Simulation summary

r²SCAN predicts that Sc6Sn2As (P-62m) has a Sc 3d PDOS at EF (states/eV/Sc atom) of 1.08, a Sn 5s PDOS at EF (states/eV/Sn atom) of 0.004, a Sn 5p PDOS at EF (states/eV/Sn atom) of 0.14, an As 4s PDOS at EF (states/eV/As atom) of 0.019 and an As 4p PDOS at EF (states/eV/As atom) of 0.061. r²SCAN predicts that MgZr5Sb3 (P63/mcm) has a Zr 4d PDOS at EF (states/eV/Zr atom) of 0.73, a Sb 5s PDOS at EF (states/eV/Sb atom) of 0.008 and a Sb 5p PDOS at EF (states/eV/Sb atom) of 0.10. r2SCAN+rVV10 gives Sn2Bi (Fmmm) a Sn 5s PDOS at EF (states/eV/Sn atom) of 0.093, a Sn 5p PDOS at EF (states/eV/Sn atom) of 0.34, a Bi 6s PDOS at EF (states/eV/Bi atom) of 0.035 and a Bi 6p PDOS at EF (states/eV/Bi atom) of 0.48. r²SCAN gives YFe2AlC (Cmcm) an Y 4d PDOS at EF (states/eV/Y atom) of 0.30, a Fe 3d PDOS at EF (states/eV/Fe atom) of 0.47, an Al 3p PDOS at EF (states/eV/Al atom) of 0.23 and a C 2p PDOS at EF (states/eV/C atom) of 0.12. r²SCAN predicts that Zr3Pd3Zn2Al (Amm2) has a Zr 4d PDOS at EF (states/eV/Zr atom) of 1.07, a Pd 4d PDOS at EF (states/eV/Pd atom) of 0.17, a Zn 3d PDOS at EF (states/eV/Zn atom) of 0.010 and an Al 3p PDOS at EF (states/eV/Al atom) of 0.54. r²SCAN gives Y4Ni3Pt (Pm) an Y 4d PDOS at EF (states/eV/Y atom) of 0.81, a Ni 3d PDOS at EF (states/eV/Ni atom) of 0.32 and a Pt 5d PDOS at EF (states/eV/Pt atom) of 0.13. r²SCAN gives Ba4Mg3 (R-3m) a Ba 5d PDOS at EF (states/eV/Ba atom) of 1.36. r²SCAN predicts that LaPt4Si12 (Im-3) has a La 5d PDOS at EF (states/eV/La atom) of 0.37, a La 4f PDOS at EF (states/eV/La atom) of 0.20, a Pt 5d PDOS at EF (states/eV/Pt atom) of 0.14 and a Si 3p PDOS at EF (states/eV/Si atom) of 0.61.